We ran r2SCAN on the (100) surface of Ru5Rh2 (space group C2/m) (4.4 Å film) and found that its density of states within about 0.2 eV of the Fermi level is 1.480 states/eV per atom.
When the (110) surface of TaW (space group Pm-3m) (4.6 Å film) is calculated with WC, the density of states within about 0.2 eV of the Fermi level is 1.314 states/eV per atom.